PET-MAD-S 1.6 (machine-learned potential) run on Ba2TiSnO6 (P4/mmm), -1% biaxial strain in the (110) plane finished: energy difference ΔE with respect to the unstrained lattice = 3.020 meV atom⁻¹, average in-plane stress (σxx + σyy)/2 (tensile > 0) = -3.649 GPa
GFN1-xTB (tight binding) run on ordered Al0.5Ga0.5P (P-4m2), -0.75% uniaxial strain along [110] finished: energy difference ΔE with respect to the unstrained lattice = 0.262 meV atom⁻¹, uniaxial tensile stress (negative in compression) = -0.512 GPa